PET-OMat-S+D3(BJ) (machine-learned potential) run on Ca2Y2AgAuTe6 (space group Amm2, orthorhombic), (001)-plane biaxial strain: +1% finished: strain energy Es = 1.285 meV atom⁻¹, mean in-plane stress σ∥ (positive = tensile) = 0.715 GPa
GGA-PBEsol run on ordered Pd2Ge0.5Si0.5 (space group P4mm, tetragonal), constrained to the Ni4GeSi lattice finished: N(E) within ~0.2 eV of EF = 0.120 states/eV per atom, Drude plasma energy ħω_p averaged over directions = 3.570 eV, basal-plane Drude plasma energy ħω_p = 3.653 eV, c-axis unscreened plasma energy = 3.397 eV, ρ × λ (directional average) = 29.68 10⁻¹⁶ Ω m², in-plane ρλ product = 27.15 10⁻¹⁶ Ω m²
HSE06 run on Mg2Zn3O5 (space group Imm2) finished: computed lowest direct band-gap energy E_dir = 3.165 eV, direction-averaged hole mass mh (harmonic mean) = 1.193 mₑ [measured: Zn0.6Mg0.4O (alloy, wurtzite, P63mc): optical gap = 4.35 eV (film, 298 K, direct-gap plot, excitonic edge, barrier layer, optical transmittance)]
r²SCAN+SOC run on Mg2La2Pd (space group I4/mmm, tetragonal), (001)-plane biaxial strain: -1.5% finished: average volume per atom = 27.0 Å³ per atom